Calculated properties

[band alignment in G0W0 (on r²SCAN's bands)] Ba2HgTeO6 (space group R-3), (10-14) surface: IP (G0W0) = 7.39 eV, depth of the G0W0 conduction band minimum below the vacuum level at the most stable surface = 5.36 eV
[HSE06+D3] CsAs4O6F (space group C2/m): theoretical Eg (direct) = 4.60 eV, theoretical density = 4.33 g/cc
[DFT-PBEsol] C15 YPt2: theoretical density = 14.53 g/cc, density of states at the Fermi level = 0.51 per eV per atom
[the study of a defect (r²SCAN+rVV10, against HSE06's band edges, with one trapped carrier's self-interaction removed)] Ba1 I5 In3 (space group Cmcm, orthorhombic), H at an interstitial site (H_{i}): defect formation energy (DFE) with EF at the center of the band gap, under defect-favoring growth conditions = 1.25 eV
[DFT (r2SCAN)] B1 La1 S3 (space group Pna21, orthorhombic): theoretical density = 3.84 g/cc, energy relative to the most stable decomposition products = -52 meV/atom, E_coh = 5.35 eV/atom
[DFT (r2SCAN)] Na1 O2 Sc1 (space group P63/mmc, hexagonal): total magnetic moment per atom = 0.0 μB/atom
[rev-vdW-DF2] Pb7PtI16 (space group P-1): total magnetic moment per atom = 0.0 μB/atom
[r²SCAN+rVV10] antifluorite dirhodium phosphide, (1 1 0) surface plane: electron work function = 4.9 eV
[r²SCAN+rVV10] Cl18 Er3 Na3 Sm2 (space group P-6, hexagonal) (remark: 4f moments left out): total magnetic moment per atom = 0.0 μB/atom
[PBEsol interface lineup with HSE06 bulk band edges including spin-orbit coupling] Sc3Si5/Si (Zr first, Al fraction 1/3 in plane 1, doping 3 × 10²⁰ cm⁻³): electron injection barrier = 0.361 eV
[r²SCAN+rVV10] PbInF7 (space group P-1): average electron effective mass = 0.53 mₑ
[r²SCAN+rVV10] Ga7 Ni3 (space group Im-3m, cubic): mean atomic volume = 14 Å³/atom